## missing oxygen atom in amorphous In-Ga oxide with an In-to-Ga atomic ratio of 1:1, 180-atom sample no. 3, Fermi level at the conduction band minimum, against ½O2
DFT-HSE06 results
remark: a learned potential made the glass; not checked against measurements
formation energy at the most stable site (charge 0): 2.49 eV

## missing oxygen atom in amorphous In-Ga oxide with an In-to-Ga atomic ratio of 1:5, 180-atom sample no. 6, Fermi level at the conduction band minimum, against ½O2
DFT-HSE06 results
remark: a learned potential made the glass; not checked against measurements; corrected for the glass's own relaxation
formation energy at the most stable site (charge +2): 2.77 eV

## interstitial H in amorphous Ga-Zn oxide (Ga:Zn = 5:1), 174-atom sample no. 4, Fermi level at the conduction band minimum, against ½H2
DFT-r2SCAN results
remark: a learned potential made the glass; not checked against measurements
formation energy at the most stable site (charge +1): -0.67 eV
formation energy at the most stable site (charge -1, counting only the hydride at -1): 0.39 eV

## hydrogen interstitial defect in amorphous In-Ga-Zn oxide of metal composition In:Ga:Zn = 4:1:1, 174-atom sample no. 7, Fermi level at the conduction band minimum, against ½H2
DFT-HSE06 results
remark: a learned potential made the glass; not checked against measurements
formation energy at the most stable site (charge -1, counting only the hydride at -1): 0.60 eV

## a-Ga-Zn-O (Ga:Zn = 1:1) containing an H_i defect, 162-atom sample no. 2, Fermi level at the conduction band minimum, against ½H2
DFT-HSE06 results
remark: a learned potential made the glass; not checked against measurements; corrected for the glass's own relaxation
formation energy at the most stable site (charge +1): -0.41 eV

## interstitial H in amorphous Ga-Zn oxide (Ga:Zn = 2:1), 168-atom sample no. 7, Fermi level at the conduction band minimum, against ½H2
DFT-r2SCAN results
remark: a learned potential made the glass; not checked against measurements
formation energy at the most stable site (charge +1): -0.58 eV
formation energy at the most stable site (charge -1, counting only the hydride at -1): 0.34 eV

## missing oxygen atom in a low-density amorphous InGaZnO₄ network of 5.53 g/cm³, 168-atom sample no. 5, Fermi level at the conduction band minimum, against ½O2
HSE06 (relaxed in HSE06) results
remark: a learned potential made the glass; not checked against measurements; corrected for the glass's own relaxation
formation energy at the most stable site (charge +2): 2.66 eV

## interstitial H in amorphous Ga2O3, 180-atom sample no. 4, Fermi level at the conduction band minimum, against ½H2
HISS results
remark: a learned potential made the glass; not checked against measurements; includes a lasting rearrangement of the glass
formation energy at the most stable site (charge -1, as a hydroxyl beside two trapped electrons): -0.61 eV

## missing oxygen atom in amorphous In-Zn oxide with an In-to-Zn atomic ratio of 1:1, 162-atom sample no. 1, Fermi level at the conduction band minimum, against ½O2
DFT-r2SCAN results
remark: a learned potential made the glass; not checked against measurements
formation energy at the most stable site (charge 0): 2.58 eV

## missing oxygen atom in amorphous In-Ga-Zn oxide with In, Ga and Zn in the atomic ratio 1:2:1, 171-atom sample no. 6, Fermi level at the conduction band minimum, against ½O2
HSE06 (relaxed in HSE06) results
remark: a learned potential made the glass; not checked against measurements
formation energy at the most stable site (charge +2): 2.45 eV
formation energy at the most stable site (charge 0): 2.15 eV

## a-Ga-Zn-O (Ga:Zn = 1:2) containing an H_i defect, 156-atom sample no. 6, Fermi level at the conduction band minimum, against ½H2
DFT-HSE06 results
remark: a learned potential made the glass; not checked against measurements; includes a lasting rearrangement of the glass
formation energy at the most stable site (charge -1, as a hydroxyl beside two trapped electrons): 0.02 eV

## missing oxygen atom in amorphous In-Zn oxide with an In-to-Zn atomic ratio of 1:2, 156-atom sample no. 3, Fermi level at the conduction band minimum, against ½O2
DFT-HSE06 results
remark: a learned potential made the glass; not checked against measurements
formation energy at the most stable site (charge +2): 1.35 eV
formation energy at the most stable site (charge 0): 1.96 eV